Calculated properties

Compound & Case & Functional & Shortest bond from adsorbate O to surface Re [Å] \\
\hline
methanol adsorbed on clean Re(0001) & adsorbed as the whole molecule, 0.95 per square nanometre & RPBE & 2.44 \\